Calculated properties

## Ru (P63/mmc), solute Ag on the (0001) surface, unreconstructed, with the B step (close-packed, with a triangular microfacet), on the vicinal (01-19) surface with terraces 10.5 Å wide on average, between A and B steps in turn, one Ag per 8.1 Å of step, with Ag as an adatom on the terrace, in an hcp hollow
GGA-PBEsol results
remark: not checked against measurements; on a coarse k-mesh
relative energy (lowest-energy terrace adatom site set to zero): 0.01 eV

## Cu (No. 225), Mn impurity on the (111) surface, non-reconstructed (557) slab, (100)-type close-packed steps, terraces 12.4 Å across, Mn_ad in a terrace hcp site, line density 1/(7.6 Å) parallel to the step
GGA-PBEsol results
remark: not checked against measurements; on a coarse k-mesh
relative energy (lowest-energy terrace adatom site set to zero): 0.00 eV